Computed values

Compound	Space group	Case	Functional	Remark	Highest optical phonon frequency at Γ [cm-1]
B4AlSb3As2	Imm2	-	PBEsol	without LO-TO splitting	629
trigonal Ti2Si3C5	P3m1, #156	-	HSE06	without LO-TO splitting	873
LiNbO2	P63/mmc	-	PET-OMat-S+D3(BJ) (machine-learned potential)	without LO-TO splitting	698
tetradymite-type Hf2PTe2	R-3m	-	rVV10	without LO-TO splitting	327
rhombohedral GaIn6P7	R3m, #160	-	PBEsol	without LO-TO splitting	357
rhombohedral hafnium(IV) telluride	R-3m, #166	-	LDA	without LO-TO splitting	183
CsCl-type potassium hydride	-	-	r2SCAN	without LO-TO splitting	432
TiIrBi	F-43m	at 2 GPa	r2SCAN	without LO-TO splitting	209